## ordered Cs0.25Rb0.75 [P63/mmc]
r²SCAN results
ρ: 1.58 g/cm3
E_compound − E_competing phases: -4 meV atom⁻¹
cohesive energy per atom: 0.74 eV atom⁻¹
D(EF): 0.83 per eV per atom

## RuRh4Pd2Hg3Ga6 [Pmmm]
r²SCAN results
ρ: 11.70 g/cm3
E_compound − E_competing phases: 32 meV atom⁻¹
cohesive energy per atom: 3.94 eV atom⁻¹
D(EF): 0.31 per eV per atom

## Ta4Mo2Re2O23 [R32]
r2SCAN+rVV10 results
ρ: 6.33 g/cm3
E_compound − E_competing phases: 32 meV atom⁻¹
cohesive energy per atom: 6.49 eV atom⁻¹

## Ge2 Mo11 Re2 [I4/mmm]
r²SCAN results
ρ: 11.33 g/cm3
E_compound − E_competing phases: 102 meV atom⁻¹
cohesive energy per atom: 5.64 eV atom⁻¹
D(EF): 0.60 per eV per atom

## In1 Mo3 O6 [Cm]
r²SCAN results
ρ: 5.45 g/cm3
cohesive energy per atom: 5.38 eV atom⁻¹

## Cr2 Mo3 O12 [R-3]
r2SCAN+U results
ρ: 3.41 g/cm3
E_compound − E_competing phases: -20 meV atom⁻¹

## Ta2Ni10PoTeSe2 [Amm2]
r2SCAN+rVV10 results
ρ: 9.44 g/cm3
cohesive energy per atom: 5.04 eV atom⁻¹
D(EF): 0.442 per eV per atom

## C5 N10 Rb1 Y3 [C2/c]
r²SCAN results
ρ: 2.92 g/cm3
E_compound − E_competing phases: 19 meV atom⁻¹
cohesive energy per atom: 6.10 eV atom⁻¹

## B1 Cd2 O5 Tl1 [P2/m]
r²SCAN results
ρ: 7.47 g/cm3
E_compound − E_competing phases: 12 meV atom⁻¹
cohesive energy per atom: 4.26 eV atom⁻¹

## Ni3Sn2Sb [Cmcm]
r²SCAN results
ρ: 8.72 g/cm3
E_compound − E_competing phases: -2 meV atom⁻¹
cohesive energy per atom: 4.08 eV atom⁻¹
D(EF): 0.47 per eV per atom

## KNaLi4Sb2 [R-3m]
r2SCAN+rVV10 results
ρ: 3.08 g/cm3
E_compound − E_competing phases: 29 meV atom⁻¹
cohesive energy per atom: 2.43 eV atom⁻¹

## Mg4HfSn4GeF30 [P-1]
r²SCAN results
ρ: 4.16 g/cm3
E_compound − E_competing phases: 38 meV atom⁻¹
cohesive energy per atom: 4.60 eV atom⁻¹

## Bi2 O3 [I-43d]
r²SCAN results
ρ: 7.08 g/cm3
cohesive energy per atom: 3.74 eV atom⁻¹
experimental value: Bi2 O3 (P21/c): cohesive energy 3.61 eV per atom (heats of formation); Bi2 O3 (bismite, P21/c): density 9200 kg/m³ (298 K)

## TiF4 [P1]
r2SCAN+U+rVV10 results
ρ: 2.93 g/cm3
E_compound − E_competing phases: 33 meV atom⁻¹
experimental value: TiF4 (Pnma): density 2.798 g/cm³ (293.7 K)

## Cs3 Na1 Se1 [Pm-3m]
r2SCAN+rVV10 results
ρ: 2.41 g/cm3
E_compound − E_competing phases: 117 meV atom⁻¹
cohesive energy per atom: 1.92 eV atom⁻¹

## Cu1 K1 Nd2 S4 [Cmcm]
r²SCAN results
ρ: 4.36 g/cm3
E_compound − E_competing phases: -12 meV atom⁻¹